Ca2Th4P5 (space group P-3m1) by DFT (PBEsol) -> ρ_calc 6.63 g/cc, energy relative to competing phases 27 meV per atom, electronic DOS g(E_F) 0.55 per eV per atom
Cs3Bi2V3O12 (space group #15) by r2SCAN meta-GGA -> ρ_calc 5.35 g/cc, energy relative to competing phases -4 meV per atom, cohesion energy 4.99 eV/atom
V3Co2PN (space group #156) by r2SCAN meta-GGA -> ρ_calc 6.42 g/cc, energy relative to competing phases 388 meV per atom, cohesion energy 4.96 eV/atom, electronic DOS g(E_F) 0.81 per eV per atom
LiLa3Al6Th4Si6O10 (space group #160) by r2SCAN meta-GGA -> ρ_calc 5.73 g/cc, cohesion energy 6.06 eV/atom, electronic DOS g(E_F) 0.074 per eV per atom